Calculated properties

Co2AlSi2 (P-3m1), silver atom occupying a cobalt lattice site, on 1 of 12 sublattice sites / PBEsol / substitution energy 2.53 eV
SnPtSe4 (C2/m), bismuth atom occupying a selenium lattice site (next to 2 Pt and 1 Sn), on 1 of 24 sublattice sites / r2SCAN+D3(BJ) / substitution energy 1.07 eV
NaCl-type CdSe, bismuth atom occupying a selenium lattice site, on 1 of 16 sublattice sites / optB88-vdW (remark: doubtful: it includes the strain energy of another functional's geometry) / substitution energy 1.89 eV
PtTe2 (P-3m1), Zr substituting for Pt, 1 in 9 / PBEsol / substitution energy -0.07 eV
TiCoNiAl (F-43m), Au substituting for Co, 1 in 8 / PBEsol / substitution energy 0.56 eV
Fe4PtNi3 (P4/mmm), manganese atom occupying a nickel lattice site (site 1 of 3), on 1 of 12 sublattice sites / r2SCAN+rVV10 / substitution energy 0.64 eV
Cu2SiS3 (Fdd2), oxygen atom occupying a sulfur lattice site (site 3 of 3), on 1 of 12 sublattice sites / HSE06 / substitution energy -2.16 eV
Mn3Fe6PdNi2 (P4mm), Co substituting for Ni (next to 8 Fe and 4 Mn), 1 in 8 / r2SCAN / substitution energy 0.24 eV
Rh3Te8 (R-3), bromine atom occupying a tellurium lattice site (4-fold site), on 1 of 24 sublattice sites / HSE06 (remark: doubtful: it includes the strain energy of another functional's geometry) / substitution energy 0.76 eV
orthorhombic perovskite SrHfO3 (Pnma), potassium atom occupying a strontium lattice site, on 1 of 8 sublattice sites / r2SCAN / substitution energy 4.94 eV
PbRu2TiO6 (R3), bismuth atom occupying a lead lattice site, on 1 of 4 sublattice sites / r2SCAN / substitution energy 0.34 eV
CuHg2AlTe4 (Pmn21), Sn substituting for Al, 1 in 4 / r2SCAN+rVV10 (remark: doubtful) / substitution energy 1.51 eV
ZrTaMo2S8 (Pmm2), Bi substituting for Mo (site 1 of 2), 1 in 4 / rev-vdW-DF2 (remark: doubtful: it includes the strain energy of another functional's geometry) / substitution energy 3.93 eV
WC-type ZrTe, iodine atom occupying a tellurium lattice site, on 1 of 18 sublattice sites / HSE06 (remark: doubtful: it includes the strain energy of another functional's geometry) / substitution energy 1.62 eV
BaAu4In6 (P-6m2), Ag substituting for In (11-fold site), 1 in 18 / r2SCAN+rVV10+SOC (remark: doubtful: it includes the strain energy of another functional's geometry) / substitution energy 0.22 eV
InGa7P6Sb2 (Pm), germanium atom occupying an antimony lattice site (next to 3 Ga and 1 In), on 1 of 4 sublattice sites / r2SCAN (remark: doubtful) / substitution energy 0.40 eV
ordered Hf0.5Ti2.5N2 (P-1), carbon atom occupying a nitrogen lattice site (next to 1 Hf and 5 Ti), on 1 of 12 sublattice sites / r2SCAN / substitution energy 1.62 eV
BiIO4 (Pca21), Se substituting for O (site 2 of 4), 1 in 16 / rVV10 / substitution energy 2.93 eV
LaZnIn (P63mc), Pb substituting for In, 1 in 8 / PET-OMat-S (machine-learned potential) / substitution energy -0.04 eV
Mo3Zn (Pm-3n), vanadium atom occupying a molybdenum lattice site, on 1 of 24 sublattice sites / HSE06 (remark: doubtful: it includes the strain energy of another functional's geometry) / substitution energy -0.02 eV
Rh3CuAl2 (P4/mmm), tin atom occupying an aluminum lattice site, on 1 of 8 sublattice sites / OFR2 (remark: doubtful: it includes the strain energy of another functional's geometry) / substitution energy 1.48 eV
HfTi3As2P2 (P3m1), carbon atom occupying a phosphorus lattice site (next to 6 Ti), on 1 of 8 sublattice sites / HSE06 / substitution energy 1.38 eV
Pd9Al2Bi (P4/mmm), Ag substituting for Pd (site 1 of 4), 1 in 36 / HSE06 / substitution energy 0.75 eV
Sc5Ge3 (Fmmm), molybdenum atom occupying a scandium lattice site (14-fold site), on 1 of 20 sublattice sites / HSE06 / substitution energy 0.86 eV